Calculated properties

PBEsol, on the structure from r2SCAN gives CsPb2S2F (#8) an ε_∞ (PBEsol) of 8.49.